Simulation summary

GaNi<sub>7</sub>As<sub>2</sub>Te<sub>2</sub> [I4/mmm] by r²SCAN → interband ε2 (3 eV) 8.8, interband ε2 (5 eV) 6.0
Cu<sub>2</sub>PdY<sub>3</sub> [P4/mmm] by r²SCAN → interband ε2 (0.5 eV) 64, interband ε2 (0.75 eV) 37, interband ε2 (1 eV) 22, interband ε2 (1.25 eV) 15, interband ε2 (1.5 eV) 10, interband ε2 (2 eV) 6.5
Ru<sub>2</sub>TaCa [P4/mmm] by r²SCAN → interband ε2 (3 eV) 14, interband ε2 (5 eV) 13
Ag<sub>3</sub>GeTe<sub>4</sub> [I-42m] by r2SCAN+rVV10 → interband ε2 (3 eV) 5.9, interband ε2 (5 eV) 8.7
RhMgCa [Pnma] by r²SCAN → interband ε2 (0.5 eV) 53, interband ε2 (0.75 eV) 41, interband ε2 (1 eV) 32, interband ε2 (1.25 eV) 28, interband ε2 (1.5 eV) 24, interband ε2 (2 eV) 16
Al<sub>3</sub>Cu<sub>2</sub>Sr<sub>4</sub> [C2/m] by r²SCAN → interband ε2 (3 eV) 6.5, interband ε2 (5 eV) 3.7
La5Al2Sn5 [C2/m] by r²SCAN → interband ε2 (3 eV) 14, interband ε2 (5 eV) 8.2
Ca2PdAs2 [C2/m] by r²SCAN → interband ε2 (3 eV) 12, interband ε2 (5 eV) 7.6
Ti5NbZn2 [I4/mmm] by r²SCAN → interband ε2 (3 eV) 15, interband ε2 (5 eV) 7.1
AlInZn<sub>2</sub>Y<sub>4</sub> [R-3m] by r²SCAN → interband ε2 (0.5 eV) 29, interband ε2 (0.75 eV) 14, interband ε2 (1 eV) 15, interband ε2 (1.25 eV) 30, interband ε2 (1.5 eV) 31, interband ε2 (2 eV) 24
Ni<sub>2</sub>YCaSi<sub>4</sub> [Amm2] by r²SCAN → interband ε2 (0.5 eV) 43, interband ε2 (0.75 eV) 31, interband ε2 (1 eV) 22, interband ε2 (1.25 eV) 13, interband ε2 (1.5 eV) 10, interband ε2 (2 eV) 13
AuCu<sub>12</sub>Pt<sub>3</sub> [P4/mmm] by r²SCAN → interband ε2 (0.5 eV) 34, interband ε2 (0.75 eV) 40, interband ε2 (1 eV) 43, interband ε2 (1.25 eV) 28, interband ε2 (1.5 eV) 23, interband ε2 (2 eV) 16
Ga<sub>6</sub>Pt<sub>4</sub>Y [P-6m2] by r²SCAN → interband ε2 (3 eV) 11, interband ε2 (5 eV) 8.1
BiAgSr [Pnma] by r2SCAN+rVV10 → interband ε2 (0.5 eV) 5.1, interband ε2 (0.75 eV) 5.2, interband ε2 (1 eV) 5.8, interband ε2 (1.25 eV) 7.6, interband ε2 (1.5 eV) 9.3, interband ε2 (2 eV) 17
Ba3Cu2Ga2 [C2/m] by r²SCAN → interband ε2 (3 eV) 6.1, interband ε2 (5 eV) 4.2
RhBaGe<sub>3</sub> [I4mm] by r²SCAN → interband ε2 (3 eV) 14, interband ε2 (5 eV) 7.6
GaPdYCa [F-43m] by r²SCAN → interband ε2 (0.5 eV) 34, interband ε2 (0.75 eV) 11, interband ε2 (1 eV) 4.9, interband ε2 (1.25 eV) 3.7, interband ε2 (1.5 eV) 3.6, interband ε2 (2 eV) 5.0
Ir<sub>3</sub>ScB<sub>4</sub> [P6<sub>3</sub>/m] by r²SCAN → interband ε2 (3 eV) 18, interband ε2 (5 eV) 12
In2AsSe [P4/mmm] by r²SCAN → interband ε2 (3 eV) 22, interband ε2 (5 eV) 7.3
Pd<sub>6</sub>Mg<sub>2</sub>P [Immm] by r²SCAN → interband ε2 (0.5 eV) 66, interband ε2 (0.75 eV) 55, interband ε2 (1 eV) 43, interband ε2 (1.25 eV) 29, interband ε2 (1.5 eV) 22, interband ε2 (2 eV) 11
Ni<sub>9</sub>ScGe<sub>2</sub> [P4/mmm] by r²SCAN → interband ε2 (0.5 eV) 45, interband ε2 (0.75 eV) 57, interband ε2 (1 eV) 51, interband ε2 (1.25 eV) 51, interband ε2 (1.5 eV) 44, interband ε2 (2 eV) 25
MnTi<sub>2</sub> [I4/mmm] by r²SCAN → interband ε2 (0.5 eV) 12, interband ε2 (0.75 eV) 23, interband ε2 (1 eV) 30, interband ε2 (1.25 eV) 27, interband ε2 (1.5 eV) 31, interband ε2 (2 eV) 26
AgNi<sub>3</sub>La<sub>2</sub>Ge<sub>4</sub> [P-4m2] by r²SCAN → interband ε2 (0.5 eV) 49, interband ε2 (0.75 eV) 38, interband ε2 (1 eV) 29, interband ε2 (1.25 eV) 20, interband ε2 (1.5 eV) 16, interband ε2 (2 eV) 13
SnFe<sub>8</sub> [I4/mmm] by r²SCAN → interband ε2 (3 eV) 14, interband ε2 (5 eV) 6.5